First-principles data

* MgSb₂SnTeZn(0001) surface (P3m1): r2SCAN+rVV10 E_surf 0.30 J/m2
* bismuth manganese trioxide (P2₁/c): r2SCAN+U bulk modulus B 85 GPa